Computed values

Calculations on Ba5Ga2Al3Sn (space group P-6m2) with PBEsol yield a B_0 of 35 GPa.